DFT results

Task: estimate the r2SCAN+rVV10 result for polar orthorhombic ZrO<sub>2</sub> (space group Pca2_1) with 6.25% of the cations replaced by La and 6.25% by Nb (coherent with the (001) plane of the polar phase at 0% biaxial strain, in its own most stable orientation, one SQS supercell (Zr<sub>28</sub>La<sub>2</sub>Nb<sub>2</sub>O<sub>64</sub>)).
Answer: Bader charge of La (average) 2.15 e, Bader charge of Zr (average) 2.69 e, Bader charge of Nb (average) 2.87 e and Bader charge of O (average) -1.33 e